Simulation summary

We ran scalar-relativistic ωB97M-V on the Au–Bi pair (neutral atoms, isolated) (lowest-energy electronic solution found, vs. two non-interacting atoms) (remark: not checked against measurements; lacks spin-orbit coupling, which matters here) and found that its interaction energy ΔE_int at 2 Å is 2.732 eV, its interaction energy ΔE_int at 2.2 Å is -0.551 eV and its interaction energy ΔE_int at 2.4 Å is -1.738 eV.
When the gas-phase reaction SiH2(AsH3) → SiH2 + AsH3 is calculated with CCSD(T)//PBE0-D3(BJ) (remark: not checked against measurements; a species has a lower, rearranged form), the bond dissociation enthalpy at 298 K is 72.0 kJ/mol.
We ran r2SCAN-D4/SMD//B3LYP-D4 on the Si-Br cleavage reaction between the HF₂⁻ anion and halogen-etched silicon in aqueous media (cluster model: Si(SiH₃)₃-Br) (explicit solvation by 3 further H2O, 1 mol dm⁻³ etchant, by an associative mechanism) (remark: this method missed its lab check; no saddle was found, so a constrained structure stands in for it) and found that its ΔG of TS1 for Si-F bond formation at 25 °C with respect to the separate reactants is 29.3 kJ/mol and its Gibbs energy at 25 °C of the second transition state, where the silicon–bromine bond breaks, referenced to infinitely separated reactants is 38.3 kJ/mol.
When an In atom (bonded to 5 O at 2.08 to 2.32 Å) in amorphous InGaZnO_x (In/Ga/Zn molar ratio 10/1/1) (quenched, defect-free, sample ID 2) is calculated with r2SCAN meta-GGA (remark: such values missed their lab check, which had only other elements; a learned potential made the glass), the indium-115 quadrupolar coupling C_Q is 352 MHz and the electric field gradient asymmetry parameter is 0.76.